| Formula | Space group | Case | Method | Remark | Result |
|---|---|---|---|---|---|
| bare tetragonal SrTiO3(001), SrO-ended | - | ordered monolayer of the amine C8H19N (R-NH2 → RNH2*, R = octyl), molecular coverage 4.95 nm⁻², 3 per periodic cell | r2SCAN+rVV10 on rev-vdW-DF2 geometries | this kind of calculation missed its lab check; such changes were mostly too negative | change in work function on coating (the step in the vacuum level, with no band bending) -0.46 eV |
| hexagonal lanthanum oxide | - | Co atom occupying a La lattice site, charge +1, spin 5/2, about C3v symmetry, nucleus: La with 7 O at 2.32 to 2.72 Å, 3.35 Å from the atom with the most spin, mean of 3 alike | PBEsol on HSE06 geometries | hardly checked against measurements for such a metal; the isotropic part lacks core polarization | isotropic ¹³⁹La hyperfine coupling a 8.04 MHz; axial ¹³⁹La hyperfine coupling b (A∥ = a + 2b) 2.73 MHz |
| amorphous oxide of In and Zn in the atomic ratio 1:2 | - | Zn atom (neighbours O at 1.94, 1.96 and 2.01 Å; H at 1.66 Å; nearest metal Zn at 2.58 Å; 1.66 Å from the defect) at interstitial H (charge -1; as H on metal; nearest metals Zn at 1.7 Å, Zn at 1.7 Å, Zn at 2.6 Å, Zn at 2.7 Å and Zn at 2.9 Å) | DFT-r2SCAN | such values missed their lab check; a learned potential made the glass; usually not the lowest form at this charge; includes a lasting rearrangement of the glass | quadrupole coupling C_Q of ⁶⁷Zn 18.7 MHz; field-gradient asymmetry η 0.64 |
| glassy HfAl₂O₅ | - | one Ne atom, one amorphous cell, at the diffusion path's bottleneck, nearest atom 1.75 Å from its center in the gas-free matrix, minimum penetrant–matrix distance Ne–Al 2.02 Å | r2SCAN+rVV10 | not checked against measurements; a learned potential made the glass; bonds of the glass change; what the saddle joins is unconfirmed; the barrier is only a lower bound for its path | barrier to permeation (highest point of the easiest path through the glass, relative to the free gas) 3.34 eV; barrier to diffusion (highest point of the easiest path through the glass, relative to the lowest site) 2.90 eV; zero-point correction to the barrier to permeation 0.05 eV |
| gaseous ZnCl(OMe) | - | name: chloro(methoxo)zinc | binary-encounter-Bethe (BEB) theory on G0W0 levels//ωB97X-D3(BJ) | not checked against measurements | total electron-impact ionization cross section at 12 eV 0.224 Å²; total electron-impact ionization cross section at 15 eV 1.35 Å²; total electron-impact ionization cross section at 20 eV 3.59 Å²; total electron-impact ionization cross section at 30 eV 6.92 Å²; total electron-impact ionization cross section at 50 eV 9.92 Å²; total electron-impact ionization cross section at 70 eV 10.8 Å² |
| clean Ge(111)-(2×2) adatom reconstruction | - | neutral In atom on Ge's site, 1.66 nm² surface cell | rev-vdW-DF2//r2SCAN+rVV10 | r2SCAN+rVV10 missed its lab check; may include the trapping of the dopant's carrier | segregation energy from the sixth atomic layer to an adatom's place (negative if favourable) -0.91 eV; segregation energy from the sixth atomic layer to the top atomic layer (a site that bears an adatom) (negative if favourable) -0.42 eV; segregation energy from the sixth atomic layer to the top atomic layer (a threefold site) (negative if favourable) 0.30 eV; segregation energy from the sixth atomic layer to the second atomic layer (negative if favourable) 0.07 eV; segregation energy from the sixth atomic layer to the third atomic layer (negative if favourable) -0.13 eV |
| Nb₃Al (triniobium aluminide) | Pm3̄n, #223 | free-standing 1.24 nm thick (100) film, slab of 9 atomic layers ending in aluminum/niobium planes on both sides | PBEsol on rescaled r2SCAN geometries | functionals differ widely on its moments | largest atomic magnetic moment 0.00 μB |
| CH₃CHOH adsorbed on Rh(111) precovered with 1.3 hfac per nm² | - | 1.57 nm² cell, hfac: hexafluoroacetylacetonate | rev-vdW-DF2 | this method missed its lab check on clean surfaces; the clean surface's cell may differ in width | change in adsorption energy from the clean surface (positive if weaker) -0.29 eV |
| solid Fe(C14H16) (C14H16 has SMILES CC(CCc1ccc[cH-]1)c1ccc[cH-]1) | - | molecular crystal, space group P21/c, 4 formula units per primitive cell | PBE0-D4//rev-vdW-DF2 | the same calculation in rev-vdW-DF2 missed its lab check on differences between like compounds | static sublimation energy (no vibrations) 89.0 kJ/mol; sublimation enthalpy at 298 K 83.3 kJ/mol; D4 dispersion part of the static sublimation energy 94.1 kJ/mol |
| AlH(CH3) adsorbed on Al-terminated γ-TiAl(110) precovered with 3.7 CH3CH(CH3)O per nm² | - | surface cell area 1.37 nm² | rev-vdW-DF2 | this method missed its lab check on clean surfaces; the layer rearranges into a higher form than its reference, and a lower one may exist; the search may have missed a lower arrangement of the layer | formation energy (against Al(s) and CH4(g)) -0.78 eV; change in adsorption energy from the clean surface (positive if weaker) -0.48 eV |
| the gas-phase dissociative electron attachment e⁻ + V(NHMe)4 → V(NHMe)3⁻ + NHMe | - | - | B2GP-PLYP-D3(BJ)//ωB97X-D3(BJ) | not checked against measurements | thermochemical threshold energy at 0 K 3.07 eV |
| atomic H on Ir(211) pre-covered by 1,1,1,5,5,5-hexafluoropentane-2,4-dionate at 2.2 per nm² | - | 1.82 nm² cell, hfac: hexafluoroacetylacetonate | r2SCAN+rVV10//rev-vdW-DF2 | the same calculation in rev-vdW-DF2 missed its lab check on clean surfaces; the clean surface's cell may differ in width | change in adsorption energy from the clean surface (positive if weaker) 0.19 eV |
| one Pt adatom on the Co(0001) surface biaxially compressed by 1.5% | - | - | RPBE | - | distance to the nearest Co atom (at the easiest hop's saddle) 2.40 Å; height above the clean surface's outermost atom (at the easiest hop's saddle) 1.98 Å; Bader charge (at the easiest hop's saddle) -0.48 e; magnitude of its Hirshfeld spin moment (at the easiest hop's saddle) 0.54 μB |
| hydroxylated α-cristobalite SiO₂(101) (single silanols, 4.9 OH/nm²) | - | band of the bend of CH bonded to two C and Ru (the 8th highest in wavenumber of 8 such; 2 modes per cell) at the reacting site after the step Ru(chd)(CO)3 → Ru(chd)(CO)2* + CO (chd = 1,3-cyclohexadiene), cell area 1.6 nm² | DFT-PBEsol | not checked against measurements; the product may have lower forms | infrared intensity (per cell, field normal to the surface) 4.2 km/mol |
| the reaction N(CH3)2* → CH3NCH2* + H* on Al-terminated Ni2Al3(10-11) | - | - | r2SCAN+rVV10//rev-vdW-DF2 | not checked against measurements | reaction energy (each species adsorbed separately) -0.17 eV |
| bare monoclinic HfO2(-111) | - | O atom (in C12H10Co2O6; bonded to C; one of 3 alike) of reacted dicobalt hexacarbonyl tert-butylacetylene (rearranged), coverage 0.76 per nm² | r2SCAN ΔSCF on r2SCAN+rVV10 geometries | its lab check passed, but had no case like this; other products may be lower; less sure, as electrons probably drifted into a level that the hole pulls down | core-level O 1s binding energy (from the vacuum level of the adsorbate-free surface, calibrated to one measured line) 539.40 eV; core-level O 1s binding-energy shift (relative to the substrate's own line) 3.92 eV; final-state (screening) part of the O 1s shift (relative to the substrate's own line) 0.72 eV |